P63/mmc WSe2(0001) on Fm-3m HgF2(111) by r²SCAN+rVV10 with HSE06 band edges → VBO (WSe2 − HgF2) 2.13 eV, CBO (WSe2 − HgF2) 1.06 eV
InGa3N4(010) [wurtzite (11-20)]/SrTiN2(001) interface by r²SCAN+rVV10 with HSE06 band edges → VBO (InGa3N4 − SrTiN2) 0.589 eV, CBO (InGa3N4 − SrTiN2) 0.860 eV
Fm-3m MnSe(100) on R-3m Ba2NF(10-14) by r²SCAN+rVV10 with HSE06 band edges → VBO (MnSe − Ba2NF) 1.25 eV, CBO (MnSe − Ba2NF) 1.61 eV
R-3m RbDyS2(10-11) on P42/mnm SnO2(100) by r²SCAN+rVV10 with HSE06 band edges (remark: 4f levels left out) → VBO (RbDyS2 − SnO2) 2.38 eV, CBO (RbDyS2 − SnO2) 2.67 eV
R-3c TeO3(0001) on R-3 MgTiO3(0001) by r²SCAN+rVV10 with HSE06 band edges → VBO (TeO3 − MgTiO3) 0.767 eV, CBO (TeO3 − MgTiO3) -1.35 eV
K2Se3(010)/XeIF7(001) interface by r²SCAN+rVV10 with HSE06 band edges → VBO (K2Se3 − XeIF7) 1.46 eV, CBO (K2Se3 − XeIF7) -1.75 eV
Bi2TeO5(100)/SrTiO3(100) interface by r²SCAN+rVV10 with HSE06 band edges → VBO (Bi2TeO5 − SrTiO3) 0.456 eV, CBO (Bi2TeO5 − SrTiO3) 0.208 eV
CaZn2P2(0001)/Si(111) interface, lattice match 3 by r²SCAN+rVV10 with HSE06 band edges → VBO (CaZn2P2 − Si) -0.122 eV, CBO (CaZn2P2 − Si) 0.259 eV
Ca2Sn(100)/Sb2TeSe2(0001) interface by r²SCAN+rVV10 with HSE06 band edges → VBO (Ca2Sn − Sb2TeSe2) 0.871 eV, CBO (Ca2Sn − Sb2TeSe2) 0.746 eV
ScTaO4(110)/ZnTiO3(10-14) interface by r²SCAN+rVV10 with HSE06 band edges → VBO (ScTaO4 − ZnTiO3) 0.416 eV, CBO (ScTaO4 − ZnTiO3) 1.45 eV
Pnma GdAlO3(100) on Fm-3m BaTe(100) by r²SCAN+rVV10 with HSE06 band edges (remark: 4f levels left out) → VBO (GdAlO3 − BaTe) -2.80 eV, CBO (GdAlO3 − BaTe) 2.00 eV
CdF2(110)/AlN(11-20) interface by r²SCAN+rVV10 with HSE06 band edges → VBO (CdF2 − AlN) -2.22 eV, CBO (CdF2 − AlN) -2.64 eV